Computed values

| Compound | Space group | Theory | net spin moment [Bohr magnetons per atom] |
|---|---|---|---|
| Bi2RhNi | P-3m1 | r2SCAN meta-GGA | 0.0 |
| Cs2HfCl6 | Fm-3m | r²SCAN+rVV10 | 0.0 |